In-Ga-Zn oxide (amorphous, 2:1:3 metal atomic ratio), Zn atom (bonded to 4 O at 1.92 to 2.07 Å) (the 2nd highest in coupling of 3 such), defect-free, melt-quenched sample 2 by HSE06 on r2SCAN geometries (remark: such values missed their lab check; a learned potential made the glass) → ⁶⁷Zn quadrupole coupling constant (C_Q) 20.4 MHz
In-Ga-Zn oxide (amorphous, 4:2:3 metal atomic ratio), Zn atom (bonded to 4 O at 1.91 to 2.04 Å), defect-free, melt-quenched sample 2 by r2SCAN with semicore states (remark: such values missed their lab check; a learned potential made the glass) → ⁶⁷Zn quadrupole coupling constant (C_Q) -19.2 MHz
In-Ga-Zn oxide (amorphous, 2:2:1 metal atomic ratio), Zn atom (bonded to 4 O; 3.81 Å from the defect) at interstitial H (charge -1; as a hydroxyl; nearest metals Zn at 2.6 Å, In at 2.7 Å, In at 2.8 Å, In at 3.0 Å and Ga at 3.2 Å) by r2SCAN (remark: such values missed their lab check; a learned potential made the glass; metals trap two of the electrons, and in HSE06 such forms are almost never as stable as charge +1; includes a lasting rearrangement of the glass; the sign means little, as η is near 1) → ⁶⁷Zn quadrupole coupling constant (C_Q) 10.1 MHz, asymmetry parameter η of the electric field gradient tensor 0.97
InGaZnO$_4$ in a low-density amorphous state at 4.75 g/cm³, Zn atom (bonded to 4 O; 3.53 Å from the defect) at an O vacancy (charge +2; the missing O was bonded to 3 In and 1 Ga; nearest metals In at 2.0 Å, Ga at 2.2 Å, In at 2.4 Å, In at 2.8 Å and Zn at 3.5 Å) by LAK on r2SCAN geometries (remark: such values missed their lab check; a learned potential made the glass) → ⁶⁷Zn quadrupole coupling constant (C_Q) -18.3 MHz